Computed values

DFT-r2SCAN predicts that NbTaZr2Ge2 in Immm has a lattice constant a of 3.841 Å, a lattice constant b of 3.896 Å, a c lattice constant of 14.94 Å, a crystallographic density Dx of 8.934 g/cm³, a ⟨dNN⟩ of 2.774 Å and a Nb–neighbour distance averaged over the 8 closest atoms of 2.766 Å.
DFT-r2SCAN predicts that Cl substituting for N (next to 2 Hf, 1 Nb and 3 Zr) in HfZr2NbN4 in P2/m (1 in 16) has a lattice constant a of 5.597 Å, a lattice constant b of 3.244 Å, a c lattice constant of 5.627 Å, an avg. dopant–NN distance (6 neighbors) of 2.526 Å and a relative change in volume per atom of 3.505 %.
DFT-r2SCAN predicts that a Cd dopant on a Zn site in chalcopyrite ZnGeSb2 in I-42d (substitution level 1/8) has a lattice constant a of 6.161 Å, a c lattice constant of 12.16 Å, an avg. dopant–NN distance (4 neighbors) of 2.763 Å and a relative change in volume per atom of 1.348 %.
DFT-PBEsol gives Y5LaSb6 in C2/m a lattice constant a of 7.563 Å, a lattice constant b of 13.10 Å and a c lattice constant of 7.562 Å.
DFT-r2SCAN predicts that Ga2In5P3As4 in Cm has a lattice constant a of 7.218 Å, a lattice constant b of 4.167 Å and a c lattice constant of 24.03 Å.
r2SCAN+rVV10 predicts that W2MoReS8 in Imm2 has a lattice constant a of 3.162 Å, a lattice constant b of 24.88 Å and a c lattice constant of 5.504 Å.
DFT-r2SCAN predicts that a Se dopant on a Te site in Sn3Te2S2 in P-1 (substitution level 1/10) has a lattice constant a of 4.082 Å, a lattice constant b of 6.954 Å, a c lattice constant of 7.879 Å, an avg. dopant–NN distance (5 neighbors) of 3.030 Å and a relative change in volume per atom of -0.698 %.
DFT-r2SCAN predicts that a Na dopant on a Mg site (site 2 of 2) in CdMg3O4 in Pmn2_1 (substitution level 1/12) has a lattice constant a of 6.800 Å, a lattice constant b of 5.858 Å, a c lattice constant of 5.235 Å, an avg. dopant–NN distance (4 neighbors) of 2.241 Å and a relative change in volume per atom of 1.794 %.
DFT-PBEsol predicts that Ge7S3SeTe3 in P1 has a lattice constant a of 3.963 Å, a lattice constant b of 4.157 Å and a c lattice constant of 19.98 Å.
DFT-r2SCAN predicts that MoVN2 in P-6m2 has a lattice constant a of 2.808 Å, a c lattice constant of 5.452 Å, a crystallographic density Dx of 7.804 g/cm³, a ⟨dNN⟩ of 2.103 Å and a shortest interatomic contact of 2.087 Å.
DFT-r2SCAN predicts that a Zn dopant on a Ga site in Al4GaAs2Sb3 in R3m (with 14.3% zinc) has a lattice constant a of 4.210 Å, a c lattice constant of 51.92 Å, an avg. dopant–NN distance (4 neighbors) of 2.587 Å and a relative change in volume per atom of -0.254 %.
DFT-r2SCAN gives an As dopant on a S site in HgAg2SiS2Se2 in Fmm2 (substitution level 1/8) a lattice constant a of 8.167 Å, a lattice constant b of 8.134 Å, a c lattice constant of 11.66 Å, an average distance from the impurity site to its closest neighbour of 2.353 Å and a relative change in volume per atom of 0.366 %.
DFT-HSE06 gives PbTi2Ba3O9 in P-3m1 a lattice constant a of 5.749 Å and a c lattice constant of 7.058 Å.
DFT-PBEsol predicts that a Pd dopant on a Co site (next to 3 Co and 5 Ni) in Ni5Co5Y2 in Pmmm (substitution level 1/10) has a lattice constant a of 3.953 Å, a lattice constant b of 4.827 Å, a c lattice constant of 8.378 Å, an avg. dopant–NN distance (8 neighbors) of 2.520 Å and a relative change in volume per atom of 1.712 %.
DFT-r2SCAN predicts that Ga2IrRuSr in I-4m2 has a lattice constant a of 4.292 Å, a c lattice constant of 10.41 Å, a crystallographic density Dx of 9.007 g/cm³, a ⟨dNN⟩ of 2.643 Å and a shortest interatomic contact of 2.471 Å.
DFT-PBEsol gives CuCaSi2 in Cmcm a lattice constant a of 3.908 Å, a lattice constant b of 6.730 Å, a c lattice constant of 10.87 Å, a crystallographic density Dx of 3.711 g/cm³, a ⟨dNN⟩ of 2.525 Å and a Cu–neighbour distance averaged over the 6 closest atoms of 2.373 Å.
DFT-r2SCAN gives CuPd2Fe in P4/mmm a lattice constant a of 2.777 Å, a c lattice constant of 7.004 Å, a crystallographic density Dx of 10.21 g/cm³, a ⟨dNN⟩ of 2.629 Å and a shortest interatomic contact of 2.626 Å.
DFT-r2SCAN predicts that an As dopant on an O site in zincblende zinc oxide (substitution level 1/16) has a lattice constant a of 4.626 Å, an avg. dopant–NN distance (4 neighbors) of 2.329 Å and a relative change in volume per atom of 4.249 %.
DFT-PBEsol gives a thin (110)-oriented layer of Fe2WV (slab thickness of about 8 Å) a lattice constant a of 3.877 Å, a lattice constant b of 6.382 Å, a ⟨dNN⟩ of 2.392 Å and a thickness excluding van der Waals radii of 6.143 Å.
DFT-r2SCAN predicts that a Ru dopant on an In site in chalcopyrite silver indium sulfide (substitution level 1/8) has a lattice constant a of 5.863 Å, a c lattice constant of 11.23 Å, an avg. dopant–NN distance (4 neighbors) of 2.258 Å and a relative change in volume per atom of -1.977 %.
DFT-r2SCAN predicts that a C dopant on a N site (next to 4 Hf and 2 Zr) in TiZrHf2N4 in P4/mmm (substitution level 1/16) has a lattice constant a of 4.493 Å, a c lattice constant of 4.495 Å, an avg. dopant–NN distance (6 neighbors) of 2.231 Å and a relative change in volume per atom of 0.588 %.
DFT-PBEsol gives a Hf dopant on a Gd site (site 1 of 2) in cubic gadolinia (substitution level 1/16) a lattice constant a of 10.68 Å, an avg. dopant–NN distance (6 neighbors) of 2.115 Å and a relative change in volume per atom of -1.078 %.
DFT-r2SCAN predicts that a Ge dopant on a P site in AgCsPSe3 in P2_1/c (substitution level 1/4) has a lattice constant a of 6.893 Å, a lattice constant b of 12.67 Å, a c lattice constant of 10.44 Å, an avg. dopant–NN distance (4 neighbors) of 2.348 Å and a relative change in volume per atom of 1.001 %.
DFT-r2SCAN predicts that a P dopant on a N site in CsC2N2I3 in Pmmn (substitution level 1/8) has a lattice constant a of 6.876 Å, a lattice constant b of 16.49 Å, a c lattice constant of 4.733 Å, an average distance from the impurity site to its closest neighbour of 1.551 Å and a relative change in volume per atom of 1.988 %.